Relaxed structures from a DFT study of these cases:
- solid Li4Na4(OtBu)8; molecular crystal
- gaseous Li4Na4(OtBu)8

They can include metastable forms, forms that only their symmetry keeps from distorting, and reference structures, such as a clean host or a free molecule. Many lattices were held, and may come from another functional.

The crystal (LiNaC8H18O2), relaxed in rev-vdW-DF2 with the lattice free:
{"group": "P2_1", "cell": {"a": 18.683, "b": 11.872, "c": 20.295, "beta": 102.98}, "sites": [["C", "2a", 0.0032, 0.5498, 0.8131], ["C", "2a", 0.0108, 0.41, 0.3913], ["C", "2a", 0.0125, 0.4321, 0.1571], ["C", "2a", 0.0256, 0.5457, 0.8907], ["C", "2a", 0.0578, 0.0867, 0.4127], ["C", "2a", 0.0597, 0.2584, 0.5805], ["C", "2a", 0.0633, 0.6119, 0.7864], ["C", "2a", 0.0694, 0.1157, 0.2083], ["C", "2a", 0.0797, 0.522, 0.077], ["C", "2a", 0.0831, 0.4948, 0.1518], ["C", "2a", 0.0844, 0.4693, 0.3927], ["C", "2a", 0.0911, 0.2678, 0.657], ["C", "2a", 0.113, 0.522, 0.4633], ["C", "2a", 0.1172, 0.2176, 0.9651], ["C", "2a", 0.1187, 0.8483, 0.0292], ["C", "2a", 0.1244, 0.0081, 0.4163], ["C", "2a", 0.1354, 0.1605, 0.6817], ["C", "2a", 0.1384, 0.9431, 0.4835], ["C", "2a", 0.1408, 0.3811, 0.3811], ["C", "2a", 0.1425, 0.2034, 0.8982], ["C", "2a", 0.1431, 0.3699, 0.6706], ["C", "2a", 0.15, 0.4182, 0.178], ["C", "2a", 0.1763, 0.8648, 0.0962], ["C", "2a", 0.1815, 0.089, 0.8992], ["C", "2a", 0.1929, 0.0794, 0.415], ["C", "2a", 0.1979, 0.2973, 0.8925], ["C", "2a", 0.2028, 0.988, 0.1006], ["C", "2a", 0.2038, 0.8609, 0.6637], ["C", "2a", 0.2154, 0.6563, 0.6928], ["C", "2a", 0.2423, 0.7873, 0.0959], ["C", "2a", 0.249, 0.7246, 0.5873], ["C", "2a", 0.25, 0.7542, 0.6612], ["C", "2a", 0.2612, 0.8079, 0.8989], ["C", "2a", 0.266, 0.7233, 0.3254], ["C", "2a", 0.2736, 0.5981, 0.9026], ["C", "2a", 0.2795, 0.6899, 0.4004], ["C", "2a", 0.2943, 0.8438, 0.32], ["C", "2a", 0.2973, 0.3004, 0.0926], ["C", "2a", 0.3092, 0.6425, 0.2892], ["C", "2a", 0.3161, 0.7096, 0.9041], ["C", "2a", 0.3258, 0.1388, 0.2835], ["C", "2a", 0.3318, 0.3909, 0.6266], ["C", "2a", 0.3345, 0.1121, 0.7781], ["C", "2a", 0.3422, 0.4992, 0.1049], ["C", "2a", 0.3544, 0.3406, 0.314], ["C", "2a", 0.359, 0.0641, 0.5743], ["C", "2a", 0.365, 0.3764, 0.0965], ["C", "2a", 0.3736, 0.7179, 0.9716], ["C", "2a", 0.3859, 0.2204, 0.3201], ["C", "2a", 0.3909, 0.3655, 0.0297], ["C", "2a", 0.3953, 0.4955, 0.5489], ["C", "2a", 0.4033, 0.4515, 0.6216], ["C", "2a", 0.4086, 0.1883, 0.3952], ["C", "2a", 0.4087, 0.0542, 0.807], ["C", "2a", 0.4124, 0.9126, 0.5139], ["C", "2a", 0.4244, 0.0579, 0.8846], ["C", "2a", 0.4256, 0.9218, 0.1649], ["C", "2a", 0.4262, 0.9867, 0.5779], ["C", "2a", 0.4471, 0.0339, 0.0671], ["C", "2a", 0.4474, 0.4363, 0.8562], ["C", "2a", 0.4672, 0.3665, 0.6364], ["C", "2a", 0.4695, 0.1195, 0.783], ["C", "2a", 0.4802, 0.0003, 0.1407], ["C", "2a", 0.4945, 0.0604, 0.5801], ["H", "2a", 0.0033, 0.3558, 0.1252], ["H", "2a", 0.0083, 0.0365, 0.4142], ["H", "2a", 0.0111, 0.8736, 0.6594], ["H", "2a", 0.0155, 0.4058, 0.2099], ["H", "2a", 0.0161, 0.3413, 0.4288], ["H", "2a", 0.0172, 0.0022, 0.0893], ["H", "2a", 0.0232, 0.1845, 0.5694], ["H", "2a", 0.028, 0.3347, 0.5614], ["H", "2a", 0.0295, 0.9711, 0.598], ["H", "2a", 0.032, 0.5762, 0.0562], ["H", "2a", 0.0327, 0.6309, 0.9132], ["H", "2a", 0.0352, 0.9881, 0.8598], ["H", "2a", 0.0472, 0.1364, 0.3655], ["H", "2a", 0.0477, 0.6203, 0.7308], ["H", "2a", 0.0635, 0.2036, 0.1906], ["H", "2a", 0.0659, 0.1464, 0.4553], ["H", "2a", 0.0707, 0.9033, 0.028], ["H", "2a", 0.0735, 0.5847, 0.4741], ["H", "2a", 0.0738, 0.6974, 0.8079], ["H", "2a", 0.0744, 0.445, 0.0459], ["H", "2a", 0.0761, 0.1524, 0.9686], ["H", "2a", 0.0779, 0.5, 0.9075], ["H", "2a", 0.0877, 0.1171, 0.2639], ["H", "2a", 0.0902, 0.8913, 0.4867], ["H", "2a", 0.0922, 0.3017, 0.9671], ["H", "2a", 0.1, 0.7598, 0.0241], ["H", "2a", 0.1003, 0.0851, 0.6694], ["H", "2a", 0.1037, 0.2487, 0.5525], ["H", "2a", 0.1124, 0.0767, 0.1864], ["H", "2a", 0.1128, 0.4482, 0.6534], ["H", "2a", 0.1153, 0.5643, 0.7996], ["H", "2a", 0.1208, 0.3384, 0.332], ["H", "2a", 0.1216, 0.4586, 0.5042], ["H", "2a", 0.13, 0.5664, 0.0717], ["H", "2a", 0.1405, 0.8692, 0.9845], ["H", "2a", 0.1452, 0.0199, 0.9076], ["H", "2a", 0.1465, 0.8508, 0.6353], ["H", "2a", 0.1474, 0.3395, 0.1485], ["H", "2a", 0.1501, 0.9995, 0.5278], ["H", "2a", 0.1514, 0.3161, 0.4209], ["H", "2a", 0.1536, 0.3942, 0.2313], ["H", "2a", 0.1561, 0.0461, 0.0968], ["H", "2a", 0.1573, 0.6438, 0.6672], ["H", "2a", 0.1573, 0.1641, 0.7369], ["H", "2a", 0.1625, 0.2095, 0.0101], ["H", "2a", 0.1662, 0.5642, 0.4655], ["H", "2a", 0.1682, 0.3784, 0.7252], ["H", "2a", 0.1723, 0.3811, 0.8929], ["H", "2a", 0.1821, 0.1498, 0.6573], ["H", "2a", 0.1848, 0.1271, 0.3673], ["H", "2a", 0.1861, 0.887, 0.4868], ["H", "2a", 0.1883, 0.3629, 0.6441], ["H", "2a", 0.1927, 0.7108, 0.5572], ["H", "2a", 0.1937, 0.4224, 0.3806], ["H", "2a", 0.1963, 0.0747, 0.8503], ["H", "2a", 0.2011, 0.4624, 0.1747], ["H", "2a", 0.2025, 0.8818, 0.7166], ["H", "2a", 0.2055, 0.1401, 0.4573], ["H", "2a", 0.2163, 0.2878, 0.8447], ["H", "2a", 0.2181, 0.6728, 0.7467], ["H", "2a", 0.22, 0.8029, 0.8504], ["H", "2a", 0.2245, 0.6984, 0.0894], ["H", "2a", 0.2272, 0.9336, 0.6419], ["H", "2a", 0.231, 0.0093, 0.0598], ["H", "2a", 0.2312, 0.8071, 0.9399], ["H", "2a", 0.2323, 0.0847, 0.9394], ["H", "2a", 0.2338, 0.5896, 0.8538], ["H", "2a", 0.241, 0.024, 0.4189], ["H", "2a", 0.2415, 0.0025, 0.1496], ["H", "2a", 0.2432, 0.5935, 0.9433], ["H", "2a", 0.2443, 0.5765, 0.6881], ["H", "2a", 0.2472, 0.2952, 0.9342], ["H", "2a", 0.2499, 0.748, 0.4275], ["H", "2a", 0.2504, 0.3269, 0.0523], ["H", "2a", 0.2597, 0.6035, 0.4054], ["H", "2a", 0.2651, 0.9031, 0.3466], ["H", "2a", 0.2699, 0.8081, 0.0548], ["H", "2a", 0.274, 0.7933, 0.5636], ["H", "2a", 0.2772, 0.1391, 0.306], ["H", "2a", 0.2797, 0.3037, 0.141], ["H", "2a", 0.2807, 0.6468, 0.5857], ["H", "2a", 0.2832, 0.7953, 0.1441], ["H", "2a", 0.2854, 0.8687, 0.2663], ["H", "2a", 0.2856, 0.4506, 0.6149], ["H", "2a", 0.2894, 0.5554, 0.2915], ["H", "2a", 0.2897, 0.0655, 0.7934], ["H", "2a", 0.2901, 0.8894, 0.901], ["H", "2a", 0.2955, 0.5253, 0.064], ["H", "2a", 0.3022, 0.6664, 0.2355], ["H", "2a", 0.3053, 0.3471, 0.3357], ["H", "2a", 0.3069, 0.1624, 0.2297], ["H", "2a", 0.309, 0.0129, 0.5716], ["H", "2a", 0.3103, 0.2121, 0.0827], ["H", "2a", 0.3115, 0.5259, 0.9082], ["H", "2a", 0.3191, 0.3192, 0.5911], ["H", "2a", 0.3228, 0.1143, 0.7223], ["H", "2a", 0.3259, 0.5091, 0.1536], ["H", "2a", 0.3333, 0.1998, 0.7961], ["H", "2a", 0.3363, 0.3585, 0.6784], ["H", "2a", 0.3382, 0.366, 0.2603], ["H", "2a", 0.3383, 0.6931, 0.4255], ["H", "2a", 0.3473, 0.052, 0.2862], ["H", "2a", 0.3481, 0.3906, 0.9854], ["H", "2a", 0.3487, 0.1198, 0.5297], ["H", "2a", 0.3487, 0.5546, 0.5354], ["H", "2a", 0.3492, 0.7132, 0.0161], ["H", "2a", 0.3535, 0.8513, 0.3428], ["H", "2a", 0.3617, 0.1903, 0.4199], ["H", "2a", 0.3637, 0.8589, 0.5118], ["H", "2a", 0.3676, 0.1179, 0.6198], ["H", "2a", 0.3686, 0.6437, 0.3121], ["H", "2a", 0.3731, 0.9659, 0.1624], ["H", "2a", 0.3813, 0.0125, 0.9031], ["H", "2a", 0.3856, 0.4269, 0.5111], ["H", "2a", 0.3883, 0.5569, 0.1045], ["H", "2a", 0.3945, 0.0787, 0.0634], ["H", "2a", 0.3956, 0.4004, 0.3416], ["H", "2a", 0.4024, 0.9626, 0.4669], ["H", "2a", 0.4034, 0.7989, 0.9743], ["H", "2a", 0.406, 0.2773, 0.0219], ["H", "2a", 0.4078, 0.4921, 0.8729], ["H", "2a", 0.4135, 0.6484, 0.9754], ["H", "2a", 0.4139, 0.845, 0.1337], ["H", "2a", 0.424, 0.4079, 0.8038], ["H", "2a", 0.4265, 0.145, 0.904], ["H", "2a", 0.4321, 0.1027, 0.4007], ["H", "2a", 0.4363, 0.9598, 0.0335], ["H", "2a", 0.439, 0.42, 0.0308], ["H", "2a", 0.4459, 0.5397, 0.5442], ["H", "2a", 0.4477, 0.8947, 0.2177], ["H", "2a", 0.4505, 0.2479, 0.4222], ["H", "2a", 0.4552, 0.3611, 0.889], ["H", "2a", 0.4574, 0.507, 0.4205], ["H", "2a", 0.4594, 0.297, 0.5994], ["H", "2a", 0.4602, 0.116, 0.7274], ["H", "2a", 0.4603, 0.8577, 0.5144], ["H", "2a", 0.471, 0.2088, 0.7981], ["H", "2a", 0.4728, 0.3298, 0.6872], ["H", "2a", 0.4761, 0.5835, 0.1943], ["H", "2a", 0.4778, 0.0178, 0.906], ["H", "2a", 0.4808, 0.9094, 0.3658], ["H", "2a", 0.4848, 0.0899, 0.0478], ["H", "2a", 0.4872, 0.119, 0.5369], ["H", "2a", 0.4937, 0.6107, 0.373], ["Li", "2a", 0.0157, 0.9231, 0.309], ["Li", "2a", 0.0679, 0.3295, 0.7837], ["Li", "2a", 0.1365, 0.5789, 0.2844], ["Li", "2a", 0.1668, 0.703, 0.1981], ["Li", "2a", 0.3339, 0.8295, 0.7871], ["Li", "2a", 0.3692, 0.9145, 0.6897], ["Li", "2a", 0.4224, 0.2058, 0.1934], ["Li", "2a", 0.4931, 0.0743, 0.2757], ["Na", "2a", 0.0159, 0.1086, 0.7514], ["Na", "2a", 0.0276, 0.7752, 0.136], ["Na", "2a", 0.0978, 0.7404, 0.3693], ["Na", "2a", 0.1421, 0.9075, 0.258], ["Na", "2a", 0.3725, 0.6059, 0.7608], ["Na", "2a", 0.4242, 0.7263, 0.6352], ["Na", "2a", 0.4694, 0.7819, 0.8678], ["Na", "2a", 0.4804, 0.4052, 0.259], ["O", "2a", 0.0052, 0.9388, 0.214], ["O", "2a", 0.0333, 0.2826, 0.6916], ["O", "2a", 0.0751, 0.553, 0.3423], ["O", "2a", 0.0814, 0.2099, 0.8431], ["O", "2a", 0.0904, 0.5954, 0.1908], ["O", "2a", 0.1102, 0.9323, 0.3613], ["O", "2a", 0.1457, 0.8377, 0.1517], ["O", "2a", 0.1898, 0.7167, 0.2944], ["O", "2a", 0.3235, 0.7736, 0.6972], ["O", "2a", 0.3516, 0.7146, 0.8498], ["O", "2a", 0.4058, 0.9407, 0.784], ["O", "2a", 0.4173, 0.5414, 0.6682], ["O", "2a", 0.4216, 0.3437, 0.1515], ["O", "2a", 0.4367, 0.9184, 0.6361], ["O", "2a", 0.4476, 0.2135, 0.2899], ["O", "2a", 0.4932, 0.0976, 0.1826]]}

A free molecule (32 C, 72 H, 4 Li, 4 Na and 8 O atoms), relaxed in rev-vdW-DF2:
120
pbc="F F F"
H -4.37 0.724 2.738
H -4.46 1.971 1.459
H -4.881 2.384 3.142
H -1.325 2.103 4.442
H -3.002 2.463 4.929
H -2.55 0.801 4.469
H -1.472 3.941 2.676
H -3.158 4.288 3.13
H -2.772 3.886 1.439
H 2.771 -0.152 4.406
H 3.251 -1.731 5.08
H 1.551 -1.44 4.629
H 1.617 -3.515 3.144
H 3.324 -3.799 3.559
H 2.854 -3.646 1.85
H 4.503 -0.335 2.594
H 4.534 -1.754 1.507
H 5.039 -1.919 3.21
H -4.525 -0.459 -2.536
H -4.631 -1.7 -1.252
H -5.152 -2.085 -2.914
H -1.648 -2.014 -4.374
H -2.793 -0.642 -4.348
H -3.364 -2.273 -4.785
H -1.824 -3.842 -2.601
H -3.546 -4.088 -2.977
H -3.061 -3.712 -1.307
H 1.679 3.417 -3.219
H 3.38 3.599 -3.712
H 2.979 3.472 -1.982
H 4.393 0.07 -2.796
H 4.557 1.483 -1.714
H 4.994 1.62 -3.438
H 3.115 1.541 -5.225
H 1.422 1.352 -4.697
H 2.573 -0.007 -4.528
H -0.546 -4.28 2.06
H -1.84 -4.335 0.829
H -2.221 -4.654 2.54
H -4.009 -2.81 2.452
H -3.546 -1.161 1.975
H -3.597 -2.473 0.75
H -0.464 -2.341 3.731
H -2.127 -2.731 4.242
H -1.746 -1.085 3.687
H 0.639 2.857 3.324
H 2.324 3.31 3.69
H 1.923 1.603 3.399
H 0.632 4.532 1.387
H 1.864 4.402 0.098
H 2.327 4.966 1.724
H 3.621 2.543 0.204
H 3.635 1.423 1.607
H 4.115 3.122 1.816
H -3.474 2.684 -0.589
H -3.556 1.372 -1.814
H -3.942 3.047 -2.271
H -0.384 4.308 -2.039
H -1.615 4.438 -0.751
H -2.053 4.781 -2.443
H -0.492 2.37 -3.71
H -2.151 2.858 -4.145
H -1.844 1.192 -3.605
H 0.317 -2.885 -3.346
H 1.953 -3.438 -3.787
H 1.668 -1.71 -3.48
H 3.45 -2.753 -0.364
H 3.467 -1.634 -1.769
H 3.835 -3.359 -1.997
H 1.592 -4.505 -0.177
H 1.947 -5.093 -1.821
H 0.298 -4.56 -1.408
C -4.197 1.789 2.514
C -2.383 1.865 4.24
C -2.522 3.654 2.49
C 2.597 -1.238 4.343
C 2.656 -3.262 2.866
C 4.322 -1.42 2.537
C -4.405 -1.533 -2.319
C -2.68 -1.714 -4.125
C -2.846 -3.494 -2.368
C 2.712 3.102 -2.988
C 4.28 1.164 -2.732
C 2.466 1.087 -4.458
C -1.605 -4.037 1.865
C -3.342 -2.229 1.794
C -1.529 -2.153 3.519
C 1.693 2.636 3.089
C 1.681 4.259 1.177
C 3.418 2.454 1.284
C -3.281 2.426 -1.644
C -1.445 4.128 -1.796
C -1.556 2.245 -3.449
C 1.391 -2.728 -3.159
C 3.204 -2.651 -1.434
C 1.369 -4.35 -1.247
C -2.719 2.147 2.763
C 2.86 -1.732 2.907
C -2.964 -1.977 -2.634
C 2.823 1.563 -3.036
C -1.857 -2.53 2.064
C 1.948 2.796 1.58
C -1.795 2.638 -1.981
C 1.704 -2.905 -1.663
O -1.88 1.391 1.915
O 1.978 -1.105 2.001
O -2.045 -1.274 -1.826
O 1.947 0.988 -2.09
O -1.036 -1.789 1.168
O 1.086 1.936 0.843
O -0.98 1.849 -1.122
O 0.93 -1.996 -0.889
Li -0.78 2.277 0.72
Li 0.823 -2.151 1.003
Li -0.946 -2.225 -0.68
Li 0.904 2.099 -1.043
Na 0.058 0.169 2.313
Na -2.318 0.069 0.053
Na 2.318 -0.069 -0.053
Na -0.058 -0.169 -2.313
